First-principles data

Task: estimate the DD-r²SCAN result for V_Al in rhombohedral LaAlO3 (spin magnetic moments of 1 and 0 μB in charge states 0 and -1, respectively) (remark: the same atoms are lower as another defect; one charge is never the lowest (negative U)).
Answer: ε(0/-) − Ev 1.60 eV and Ec − ε(0/-) 4.65 eV

Task: estimate the HSE06 ΔSCF on r²SCAN+rVV10 geometries result for a C atom (bonded to 3 H and Si; one of 3 alike) of intact adsorbed SiMe3Cl on pristine am-Al2O3 surface (adsorption density 0.90 nm⁻²) (remark: not checked against measurements; one small patch, and a learned potential made the glass; at best metastable, as a reacted form is lower).
Answer: C 1s CLS (ref.: C bonded to 3 H and 1 Si in gas-phase TMSCl) 0.22 eV

Q: What does r²SCAN on HSE06 geometries give for the Si_C-Si_C associate in 4H-SiC (P63mc, no. 186) (4H, charge +1, S = 1/2, two hexagonal C sites, approx. Cs symmetry)?
A: The summed spin population Σρ(C) is 0.30 electrons and the summed spin population Σρ(Si) is 0.70 electrons.

Q: What does RPBE on r²SCAN geometries give for Mg migration by the vacancy mechanism in RhSi (Pnma) (on Si's site, paired with a vacancy of Si, axes b < a < c, rich limits set by the pure elements or spontaneous vacancies, ignoring other compounds) (remark: the same calculation in r2SCAN missed its lab check; diffusion in real samples may be far faster)?
A: The activation energy of diffusion with equilibrium vacancies, Rh-rich is 1.93 eV and the activation energy of diffusion with equilibrium vacancies, Si-rich is 3.51 eV.

Task: estimate the r²SCAN+rVV10//rev-vdW-DF2 result for the reaction N2H4* → 2 NH2* on Mo(110) precovered with 1.1 C6H6 per nm² (1.75 nm² cell) (remark: the same calculation in rev-vdW-DF2 missed its lab check on clean surfaces' barriers; the clean surface's cell may differ in width).
Answer: difference in gas-referenced transition-state energy between the covered and clean surfaces (covered − clean) 0.38 eV

Q: What does r²SCAN on r²SCAN+rVV10 geometries give for a Hf atom (bonded to 4 N, and to F of the surface) of intact adsorbed Hf(NMe2)4 on amorphous HfO2 with 6.7 F atoms/nm² (adsorption density 0.84 nm⁻²) (remark: one small patch, and a learned potential made the glass; the surface is metastable, as it has a lower form)?
A: The ground-state Bader charge of Hf is 2.38 e, the net Bader charge of the core-ionized hafnium atom, core-hole charge included is 2.38 e and the adsorbate Bader electron gain in the core-hole state (overstates charge transfer) is 0.14.

Q: What does HSE give for the Be_B-Si_B associate in hexagonal BN (at the measured lattice, charge +1, spin 1/2, about C1 symmetry, nucleus: N with 3 B at 1.43 to 1.46 Å, 2.44 Å from the atom with the most spin)?
A: The nitrogen-14 hyperfine interaction tensor eigenvalue closest to zero is -0.46 MHz, the principal component of A(¹⁴N) with the second-largest magnitude is -0.96 MHz, the largest-magnitude principal value of the ¹⁴N hyperfine tensor is 7.06 MHz and the core contribution to A_iso(¹⁴N) is -2.72 MHz.

Task: estimate the LAK on r²SCAN geometries result for an In atom (with a share of the trapped electrons; neighbours O at 2.09, 2.15, 2.16 and 2.27 Å; nearest metal In at 2.87 Å; 1.8 Å from the defect) at an O vacancy (charge 0; the missing O was bonded to 3 In and 1 Ga; nearest metals In at 1.8 Å, In at 2.0 Å, Ga at 2.1 Å, In at 2.7 Å and Ga at 3.7 Å) in amorphous In-Ga-O with In:Ga = 3:1 (remark: such values missed their lab check, which had only other elements; a learned potential made the glass; it may ionize in a larger cell).
Answer: C_Q(¹¹⁵In) 162 MHz and electric field gradient asymmetry parameter 0.85

Q: What does r²SCAN give for an O vacancy with added N near the interface of amorphous Al2O3 on β-Ga2O3(-201) (0.7 Å into the amorphous Al2O3 from interface 2) (remark: one site in one model; a lower structure may be missing; includes a wider rearrangement of the stack; an unsure charge correction; not checked against measurements)?
A: The binding energy (positive if bound) relative to a free N atom (Fermi level at the VBM of β-Ga2O3) is 4.23 eV.

Task: estimate the LAK on r²SCAN geometries result for an O atom (bonded to 3 In and 1 Ga at 1.99 to 2.16 Å) in amorphous In-Ga-O with In:Ga = 1:2 (defect-free, melt-quenched sample 6) (remark: such values missed their lab check; a learned potential made the glass).
Answer: C_Q(¹⁷O) 2.62 MHz

Task: estimate the rev-vdW-DF2 result for the band of the Si-O stretch of O bonded to Mo and Si (mixed with the Mo-O stretch of O bonded to Mo and Si; one mode per cell) at the reacting site after the step O-MoOCl3* + NH3 → O-MoOCl2(NH2)* + HCl (earlier: MoOCl4 binds at O-H and loses Cl as HCl) on hydroxylated α-cristobalite SiO2(101) (single silanols, 4.9 OH/nm²) (cell area 1.6 nm²) (remark: the product may have lower forms).
Answer: mean bond distance of the stretching bonds 1.634 angstrom

Q: What does r²SCAN give for a near-interfacial N-DB (backed by 2 Si, F added) in the Si2N2O/Si(001) stack (3.2 angstroms inside the Si2N2O (amorphous) from interface 2) (remark: one site in one model; the site was built around H, so may be tight; a lower structure may be missing; not checked against measurements)?
A: The F binding energy, EF at the top of the Si valence band, reference interstitial F 3.3 Å into amorphous Si2N2O, positive when bound is -0.27 eV, the fluorine binding energy relative to the interstitial 3.3 Å inside amorphous Si2N2O, with the Fermi level at the middle of the Si band gap (positive if bound) is -1.03 eV and the F dissociation energy to an interstitial site 3.3 Å into a-Si2N2O, EF at the Si CBM (positive if bound) is -1.79 eV.

Task: estimate the transition-state theory with Eckart tunneling on CCSD(T)//ωB97X-D3(BJ) result for the metathesis reaction SiHF3 + SiH4 → SiH2F2 + SiH3F in the gas phase (remark: not checked against measurements).
Answer: log10 k_HPL at 100 °C (k in cm³/molecule/s) -39.5, log10 k_HPL at 200 °C (k in cm³/molecule/s) -33.8, log10 k_HPL at 300 °C (k in cm³/molecule/s) -30.1 and log10 k_HPL at 400 °C (k in cm³/molecule/s) -27.5

Q: What does rev-vdW-DF2 give for the NH2 adsorption complex on clean Cu(110) (non-dissociative adsorption, θ = 0.93 nm⁻²) (remark: the same calculation in r2SCAN+rVV10 missed its lab check)?
A: The ΔE_ads (negative means binding) is -3.06 eV.

Q: What does optB88-vdW//rev-vdW-DF2 give for cyclo[C(CH2CH3)CH2CH2CH2CH2] adsorbed on Al-terminated NiAl(100) (remark: the same calculation in rev-vdW-DF2 missed its lab check)?
A: The formation energy referenced to gas-phase CH4 and H2 is 4.15 eV.

Task: estimate the r²SCAN+rVV10 result for a single Pd adatom on Os(0001) (remark: this method missed its lab check on metal adatoms).
Answer: energy change on adsorbing an isolated atom on the surface (negative if bound) -4.409 eV

Q: What does HISS give for Mo_i in zinc-blende GaAs (F-43m, no. 216) (spin magnetic moments of 1 and 0 μB in charge states +1 and 0, respectively) (remark: such values missed their lab check)?
A: The vertical emission energy for radiative electron capture at charge state +1 is 0.44 eV, the vertical electron photoionization energy of the defect in charge state 0 is 0.80 eV, the vertical photoluminescence energy for hole capture at charge 0 is 0.92 eV and the vertical optical transition energy for hole ionization at q = +1 is 1.28 eV.

Task: estimate the ωB97X-D3(BJ) result for gaseous TaH2(CH3O)Cp2.
Answer: dipole moment μ 2.56 D

Q: What does r²SCAN+rVV10 give for wurtzite GaN with Sr on 12.5% of the cation sites and Hf on 12.5% of the cation sites (stress-free, one quasi-random Ga36Sr6Hf6N48 cell, uniform polarization reversal through the layered hexagonal structure) (remark: this method missed its lab check; real films switch at far lower fields)?
A: The intrinsic switching field from the maximum slope of the energy path, forward is 29.2 MV/cm and the backward-switching intrinsic Ec, from the steepest gradient of the energy–polarization path is 28.5 MV/cm.

Q: What does RPBE on r²SCAN+rVV10 geometries give for a wurtzite Al0.67Sc0.33N(0001) film sandwiched between Ti-terminated TiN(111) electrodes under short-circuit conditions (8 cation planes thick, ordered alloy with zigzag chains of the rarer cation, rock-salt TiN strained to fit the film, single domain, with 1/3 F added for each outermost cation at its top interface) (remark: not checked against measurements; the electrode is strained by up to 5.6%; an interface reacted; a band edge is near the Fermi level in r2SCAN+rVV10, so carriers may spill into the film; such voltages were far off in lab checks, mostly with the wrong sign)?
A: The built-in voltage Vbi (top minus bottom electron barrier, D = 0) is -0.38 V.

Q: What does r²SCAN-D4//ωB97X-D3(BJ) give for the reaction of WO(NH2)3F with NH3 to form WO(NH2)4 and HF in the gas phase (remark: the same calculation in ωB97M-V missed its lab check on activation energies; the saddle lies below the separated products)?
A: The ΔH‡ (298 K, singlet path, vs. separated reactants) is 67.1 kJ/mol.

Task: estimate the rev-vdW-DF2 result for adsorbed IrH(CO)4 on Ir(111) with preadsorbed CO at 5.8 per nm² (surface cell area 1.03 nm²) (remark: this method missed its lab check on clean surfaces; the layer rearranges into a higher form than its reference, and a lower one may exist; an adsorbed state may be short-lived; it may split as it lands).
Answer: binding energy to the surface (negative if bound) -2.36 eV

Task: estimate the HSE06 on r²SCAN+rVV10 geometries result for α-In2Se3-type monolayer Ga2SeTe2 (Se-Ga-Te-Ga-Te, bottom to top) (reversed form, fourfold metal above, in the cell of the polar form with fourfold metal below) (remark: not checked against measurements; the polar form is unstable).
Answer: total-energy difference E − E(polar) 36.00 meV per 5-atom cell and electric potential of the vacuum above relative to the vacuum below 1.382 V

Task: estimate the r²SCAN result for an In atom (bonded to 5 O; 3.86 Å from the defect) at an O vacancy (charge 0; the missing O was bonded to 1 In and 2 Zn; nearest metals Zn at 1.7 Å, In at 1.8 Å, Zn at 2.4 Å, In at 3.5 Å and In at 3.5 Å) in amorphous In-Zn-O with In:Zn = 2:1 (remark: such values missed their lab check, which had only other elements; a learned potential made the glass; includes a lasting rearrangement of the glass).
Answer: C_Q(¹¹⁵In) 307 MHz and electric field gradient asymmetry parameter 0.52

Q: What does harmonic transition-state theory on rev-vdW-DF2 give for the reaction HCOOH* → HCOO* + H* on Rh(211) precovered with 9.4 CO per nm² (1.07 nm² cell) (remark: this method missed its lab check on clean surfaces' barriers)?
A: The log10 k_fwd (s⁻¹) at 200 °C is 1.4, the log10 k_fwd (s⁻¹) at 300 °C is 3.2, the log10 k_fwd (s⁻¹) at 400 °C is 4.5, the log10 of the reverse rate constant in s⁻¹ at 300 °C, per site at unit coverages is 5.2 and the log₁₀ of the reaction probability per gas-surface collision at 300 °C, without blocking by the layer is -7.3.

Task: estimate the GGA-PBEsol result for wurtzite ZnS doped with 4.17% Cd on the cation sites (zero external stress, single Zn46Cd2S48 SQS cell, concerted ferroelectric switching via layered hexagonal geometry) (remark: the same calculation in r2SCAN+rVV10 missed its lab check; real films switch at far lower fields).
Answer: intrinsic switching field from the maximum slope of the energy path, forward 38.3 MV/cm and backward-switching intrinsic Ec, from the steepest gradient of the energy–polarization path 38.6 MV/cm

Q: What does optB88-vdW on rev-vdW-DF2 geometries give for an ordered monolayer of the thiol C2H6S (R-SH → RS* + ½ H2, R = ethyl) on unfunctionalized RuAl(110) (remark: this kind of calculation missed its lab check; r2SCAN+rVV10's magnetism here may be an artefact)?
A: The packing density with the lowest energy per molecule among 3.19, 3.99 and 5.32 is 3.99 molecules/nm².

Task: estimate the binary-encounter-Bethe (BEB) theory on G0W0 levels//ωB97X-D3(BJ) result for gaseous SeBr3 (name: selenium tribromide) (remark: not checked against measurements).
Answer: electron energy at which the ionization cross section peaks 59 eV

Task: estimate the HSE06 on r²SCAN geometries result for an extra Ni atom in amorphous ZrSiO4 (Fermi level at mid-gap) (remark: not checked against measurements; a learned potential made the glass).
Answer: charge state with the lowest formation energy 2 e

Task: estimate the optB88-vdW//rev-vdW-DF2 result for *SiH3CH3 decomposition to *CH3 + *SiH3 over the Si-terminated (10-12) facet of NbSi2 already covered by 16.3 F adatoms per nm² (surface cell area 1.53 nm²) (remark: the same calculation in rev-vdW-DF2 missed its lab check on clean surfaces' barriers; the layer has a lower arrangement that the search missed; the surface itself rearranges; the layer rearranges into a higher form than its reference, and a lower one may exist; may include a further rebuilding of the surface; a lower path, on which other bonds change too, may exist; the clean surface was searched harder than the layer; it binds differently on the clean surface).
Answer: difference in gas-referenced transition-state energy between the covered and clean surfaces (covered − clean) 3.78 eV

Task: estimate the r²SCAN+rVV10 result for C2H4 adsorbed on H-terminated Ge(100)-(2×1) with one H per dimer atom (non-dissociative adsorption, θ = 0.78 nm⁻²) (remark: not checked against measurements; at best metastable, as a reacted form is lower in r2SCAN+rVV10).
Answer: ΔE_ads (negative means binding) -0.17 eV

Q: What does r²SCAN give for an O atom (neighbours Zn at 1.95 Å (which has 2 O), Zn at 1.98 Å (4 O), In at 2.10 Å (4 O), In at 2.39 Å (6 O); 3.16 Å from the defect) at an O vacancy holding one H (charge 0; as H on metal; the missing O was bonded to 1 In and 2 Zn; nearest metals Zn at 1.8 Å, Zn at 1.9 Å, In at 2.7 Å, Zn at 3.2 Å and Zn at 3.7 Å) in amorphous In-Zn-O with In:Zn = 1:1 (remark: not checked against measurements; a learned potential made the glass; this form is never the stable one in HSE06)?
A: The ¹⁷O isotropic hfcc is -44.0 MHz, the ¹⁷O hyperfine tensor eigenvalue closest to zero is -34.0 MHz, the oxygen-17 principal hyperfine parameter A of intermediate magnitude is -34.9 MHz and the principal ¹⁷O hyperfine coupling constant of largest magnitude is -63.2 MHz.